Calculated properties

Formula  Symmetry  Method  Result
ZnCd₂TeO₆  R3  r2SCAN  electrons per atom (filled shells, Cd 4d) 9.9; band centre from the valence band top (filled shells, Cd 4d) -6.35 eV; electrons per atom (filled shells, Zn 3d) 9.9; band centre from the valence band top (filled shells, Zn 3d) -4.21 eV; electrons per atom (filled shells, Te 5s) 0.7; band centre from the valence band top (filled shells, Te 5s) -9.59 eV
La4MgPt  F-43m  r2SCAN  mean Bader charge (La) 0.73 e; mean Bader charge (Mg) -0.69 e; mean Bader charge (Pt) -2.17 e